First-principles data

trigonal lithium perrhenate (P3$_1$21) by DFT-HSE06 → computed band gap 6.00 eV
triclinic Li$_5$NaB$_2$N$_4$ (P-1) by DFT-HSE06 → computed band gap 4.22 eV
cubic MoEuLi$_3$N$_4$ (P-43m) by DFT-r2SCAN → computed band gap 0.00 eV
rhombohedral Al$_2$BO$_3$F$_3$ (R32) by DFT-HSE06 → computed band gap 7.00 eV